Calculated properties

Formula; Symmetry; System; Functional; Vacuum work function [eV]
Hf3ZnO; Cmcm; (010) surface; r2SCAN; 3.61
ZnHf4N3; P63/mmc; (10-12) surface; r2SCAN; 3.22
Al1 Re2(001); I4/mmm; -; RPBE; 4.02
Au1 Re1 Ta6(110); Pm-3; -; r²SCAN+rVV10; 4.24
Co3 Si5 Y2(001); C2/c; -; r2SCAN; 4.06
In1 Mg1 Zn2(111); P4/mmm; -; r²SCAN+rVV10; 3.97
Cd1 Hf2 Rh3(10-13); P-3m1; -; r2SCAN; 4.34
Ag1 Ba1 In4(112); Cmcm; -; r2SCAN; 3.56
N4 Y1 Zr5(201); C2/m; -; r2SCAN; 3.79
Cu3 Mg2 Os1(20-25); R-3m; -; r2SCAN; 3.88
In2 N1 Zr4(001); I41/amd; -; r2SCAN; 3.88
Sr3Si2; P43212; (102) surface; r2SCAN; 2.42